First-principles data

Crystal, Space group, System, Theory, Result
rhombohedral PbZnS₂, R-3m, under 6 GPa, LAK, theoretical energy band gap 0.71 eV
trigonal Cu₂GaAlO₄, P-3m1, -, PBEsol+D3, lowest zone-center optical phonon frequency (negative if imaginary) 52.74 cm⁻¹